Si44O66 model of amorphous SiOₓ with x = 1.5, reaction Si-Si + HCl → Si-Cl + H-Si of one molecule with one Si-Si bond, via the lowest-energy TS located among the bonds studied; PBE0-D3(BJ) on r²SCAN+rVV10 geometries (remark: barely checked against measurements; the glass is a bond-switching model; probably about 0.2 eV too low, to judge by coupled cluster on molecules); activation energy relative to the molecule's lowest-energy state next to the bond: 1.25 eV
V_O near the HfO2/Ge(001) interface, interface 1 (upper Ge(001) against HfO2) + 0.4 Å into a-HfO2; HISS (remark: one site in one model; a metastable level in HSE06; a nearby site is lower; a lower state of another sort isn't counted; includes a wider rearrangement of the stack; the carrier is trapped on other atoms nearby; a lower structure may be missing; a broken-symmetry spin state; the same calculation in HSE06 missed its lab check); energy of the +2/+1 charge transition level above the valence-band maximum of germanium: 0.13 eV